Computed values

compound, symmetry, case, theory, remark, result
gaseous Si(SH)3, -, name: tris(sulfanyl)silicon, binary-encounter-Bethe (BEB) theory on Hartree-Fock orbitals with an ωB97M-V threshold, not checked against measurements, total electron-impact ionization cross section at the peak 15.0 Å²; electron impact energy at maximum σ_ion 60 eV
amorphous gallium zinc oxide with an atomic Ga:Zn ratio of 2:1, -, hydroxyl's H at interstitial H (charge -1; with two electrons trapped on metals), r2SCAN, "such values missed their lab check, which had only other elements; a learned potential made the glass; most sites include a lasting rearrangement of the glass; most sites are probably less stable than at charge +1", "²H nuclear quadrupole coupling constant C_Q (mean absolute value, 6 sites) 0.220 MHz; magnitude of the ²H NQCC C_Q, lowest of 6 sites 0.168 MHz; unsigned quadrupolar coupling C_Q of the ²H nucleus, greatest value among 6 sites 0.296 MHz; 1σ width of the distribution of ²H quadrupolar coupling (C_Q) magnitudes over 6 sites 0.046 MHz"
NbAl3, I4/mmm, "Co incorporated on the Nb sublattice, Al3Ti-type structure", r2SCAN, not checked against measurements, "formation energy above that of the most favorable Co site, at the Al-rich extreme where the formation energy of a native defect falls to zero 0.00 eV; formation energy above that of the most favorable Co site, at the Nb-rich extreme where the formation energy of a native defect falls to zero 2.28 eV; formation energy relative to the most stable Co site, at the midpoint of the chemical potential range 0.09 eV"
adsorbate-free Ru(0001), -, "I atom (in I3Ti; bonded to Ti, and to 3 Ru of the surface; one of 3 alike) of reacted TiI4 (split into I3Ti (on Ru) and I (on Ru)), adsorption density 0.99 nm⁻²", PBEsol ΔSCF on r²SCAN+rVV10 geometries, not checked against measurements; other products may be lower, "core-level I 3d5/2 binding-energy shift (relative to I bonded to Ti in gaseous titanium tetraiodide, after adding the adsorbate-free surface's work function) -0.67 eV"
amorphous Al2O3 surface with OH at an areal density of 7.2 nm⁻², -, surface O atom (bonded to 2 Al; accepting an H bond from O; 2.5 Å below the surface's top heavy atom), HSE06 ΔSCF on r²SCAN+rVV10 geometries, "one small patch, and a learned potential made the glass; the surface is metastable, as it has a lower form", O 1s photoelectron peak position on a vacuum-referenced binding-energy scale calibrated with one experimental line 535.78 eV; O 1s binding energy shift relative to the substrate peak -0.21 eV
"substrate-free ZrO2 film 6 cation layers thick, cut parallel to the (110) plane of the tetragonal P42/nmc crystal", -, "indexed with a = 3.6 Å, b = 3.6 Å, c = 5.2 Å, coverage of 1 H2O per 26 Å² on each surface", r²SCAN+rVV10, not checked against measurements; it may have no barrier to the lower form; sensitive to the arrangement of H; only metastable, average Bader charge per cation in cation layer 1 from the higher-E_vac surface 2.66 e; average Bader charge per cation in cation layer 2 from the higher-E_vac surface 2.69 e; average Bader charge per cation in cation layer 3 from the higher-E_vac surface 2.68 e; average Bader charge per cation in cation layer 4 from the higher-E_vac surface 2.69 e; average Bader charge per cation in cation layer 5 from the higher-E_vac surface 2.68 e; average Bader charge per cation in cation layer 6 from the higher-E_vac surface 2.66 e
nitrogen on the oxygen sublattice at the 180-degree (11-20) domain wall in R3c-phase LiNbO3, -, "Y-type wall, q = -1, defect at (0.625, 0.875, 0.25) in the rhombohedral cell of the paraelectric parent, 82 Å² of wall per defect", LDA on r²SCAN+rVV10 geometries, not checked against measurements, "domain-wall propagation barrier in the absence of the defect, at equal wall area 0.141 eV"
clean RuAl(110) with adsorbed CH2, -, "molecular adsorption, coverage 1.00 nm⁻²", rev-vdW-DF2, the same calculation in r2SCAN+rVV10 missed its lab check, adsorbate binding energy Eb (more negative = stronger binding) -4.49 eV
CH3C(CH3)NH_ads → CH3C(CH3)N_ads + H_ads on silicon-terminated TaSi2(10-12), -, -, r²SCAN+rVV10//rev-vdW-DF2, the same calculation in rev-vdW-DF2 missed its lab check; the surface itself rearranges, forward activation barrier from the adsorbed reactant 1.02 eV; transition-state energy relative to the gas-phase reactant -0.86 eV
single Ir adatom on free-standing pristine monolayer 1H-WSe2 under 4% biaxial tensile strain, -, -, rev-vdW-DF2 on r²SCAN+rVV10 geometries, not checked against measurements, cross-layer diffusion barrier from the global-minimum site 1.59 eV
Au2InGa2, P63/mmc, r2SCAN structure, HSE06, -, "ρ₀λ product along a (constant mean free path approximation) 10.2 ×10⁻¹⁶ Ω m²; (ρ₀λ)_c, constant mean free path 19.9 ×10⁻¹⁶ Ω m²; resistivity-mean free path product ρλ in the constant-λ approximation (from the orientationally averaged conductivity) 12.2 ×10⁻¹⁶ Ω m²"
delta-Ga3Ni5, -, a < b setting, r²SCAN+SOC, not checked against measurements, "ρ₀λ product along a (constant mean free path approximation) 11.1 ×10⁻¹⁶ Ω m²; resistivity–mean free path product for transport along b, constant-λ approximation 16.5 ×10⁻¹⁶ Ω m²; (ρ₀λ)_c, constant mean free path 12.6 ×10⁻¹⁶ Ω m²; directionally averaged resistivity–mean free path product, constant-λ approximation 13.0 ×10⁻¹⁶ Ω m²"
gaseous Si(CH2Ph)Cl3, -, -, PBE0-D3(BJ), -, molecular dipole moment 1.88 D; energy of the highest-lying occupied molecular orbital -7.18 eV; calculated ε_LUMO − ε_HOMO 6.51 eV; zero-point correction 328.1 kJ/mol; standard molar entropy at 298 K 447 J/(mol K); harmonic wavenumber of the strongest infrared band 604 cm-1
clean Si(100)-p(2×2) with buckled dimers, -, "C atom (bonded to 3 H and C) of intact adsorbed HNEtMe, adsorption density 0.85 nm⁻²", PBEsol ΔSCF on r²SCAN+rVV10 geometries, not checked against measurements, core-level C 1s binding-energy shift (relative to C bonded to 3 H and C in gaseous HNEtMe) -0.08 eV
a-Si3N4 with 4.3 NH2/nm² and 4.3 NH/nm², -, "reaction N-H* + Hf(OiPr)4 → N-Hf(OiPr)3* + iPrOH (Hf(OiPr)4 = tetraisopropoxohafnium) at a full inhibitor layer of acetylacetone (enol) (bound by Hacac + NH2* → C5H7O2* + NH3; 3.4 per nm²), 1.16 nm² surface unit cell, gas-phase pressure of 10 Pa", transition-state theory on ωB97M-V//r²SCAN+rVV10, "not checked against measurements; crowded by its periodic images; from a constrained structure, not a true saddle; its edge-sharing tetrahedra may be unusually reactive; one patch of a glass that a learned potential made; the slab has a lower form; with estimated vibrations", Arrhenius activation energy of the reaction from the adsorbed state at 250 °C 5.34 eV; log10[k(250 °C)/s⁻¹] for the adsorbed precursor state reacting -38.3
Ag substituting for Sc at the Σ5 (210)[001] symmetric tilt grain boundary in L12 Al3Sc, -, one solute atom per 1.12 nm², RPBE, not checked against measurements; the solute relaxes over 1 Å off that site, solute segregation energy to the energetically preferred site from a substitutional site in bulk Al3Sc (negative if bound) -0.90 eV
the reactant complex of the gas-phase abstraction AlH(CH3)2 + NH2 → AlH(CH2)(CH3) + NH3, -, doublet, ωB97X-D3(BJ), -, "entropy with respect to the infinitely separated reactants (298 K, 1 bar) -152.0 J/(mol K); r(Al–N) for the extra bond linking the two reactants 1.87 angstrom; Mayer bond order of the additional Al–N bond between the two reactants 0.89; r(H–N) for the extra bond linking the two reactants 2.03 angstrom; Mayer bond order of the additional H–N bond between the two reactants 0.22; net charge of the first reactant fragment from Hirshfeld population analysis 0.00 e"
FeScB4, Pbam, "crystal structure from r2SCAN, cell edges c, a, b in order of increasing length", LAK, -, areal ballistic conductance for transport normal to the (111) plane 0.269 ×10¹⁵ S/m²
the 180° domain wall on (100) in tetragonal PbTi0.500Hf0.500O3, -, one random arrangement of 180 sites, PBEsol on r²SCAN+rVV10 geometries, not checked against measurements, DW energy 88 mJ/m²; average barrier to domain-wall displacement by one step with the wall constrained to stay planar 15 mJ/m²
monoclinic HfO2 (-111) surface after fluorination (18.3 × 10¹⁴ F atoms/cm²), -, "C atom (in C2H6, which has no bond to the surface; bonded to 3 H and C; one of 2 alike) of reacted AlMe3 (split into CH3Al (on F) and C2H6 (with no bond to the surface)), adsorption density 0.76 nm⁻²", r²SCAN on r²SCAN+rVV10 geometries, "the surface is metastable, as it has a lower form; other products may be lower", "ground-state Bader charge of C 0.03 e; final-state Bader charge of C, including the core-hole charge -1.09 e; change in adsorbate Bader electron population from the ground state to the core-hole state (overestimates electron transfer) 0.05; highest minus lowest initial-state C 1s core-level shift (CLS) among like atoms 0.24 eV"
"Nd-doped, O-deficient tetragonal Hf0.5Zr0.5O2 (P42/nmc) with Nd on 18.8% of cation sites and compensating vacancies on 4.69% of O sites", -, "cell and ions relaxed to zero stress, single Hf13Zr13Nd6O61 SQS cell", HSE06, "not checked against measurements; the tetragonal cell is distorted, and is tetragonal only on average; the cell is held, and may deform if free; nearer to cubic than to tetragonal", mean optical dielectric constant 4.45
reaction of adsorbed Si3H8 with adsorbed Cl to form adsorbed SiH3SiH2SiH2 and adsorbed HCl on the Si-terminated (110) facet of Mo3Si, -, -, harmonic transition-state theory on optB88-vdW//rev-vdW-DF2, the same calculation in rev-vdW-DF2 missed its lab check on barriers, "log10(kf/s⁻¹) at 200 °C, per site at unit coverages 0.9; log10(kf/s⁻¹) at 300 °C, per site at unit coverages 3.0; log10(kf/s⁻¹) at 400 °C, per site at unit coverages 4.5"
"the aqueous conversion of [Y(OH)(H2O)7]²⁺ (dodecahedral, singlet) to [Y(OH)(H2O)5]²⁺ (octahedral, singlet)", -, balanced by liquid water, LC-ωPBE-D3(BJ)/SMD//B3LYP-D4 with no outer waters, not checked against measurements, standard ΔG at 25 °C -4.1 kJ/mol
Ti, P63/mmc, "randomly placed interstitial B atoms, 6.2 per 100 lattice sites", PBEsol, -, typical B–B nearest-neighbor distance 3.57 angstrom; typical shortest B–Ti distance for each B atom 2.14 angstrom; typical Ti–Ti nearest-neighbor distance 2.78 angstrom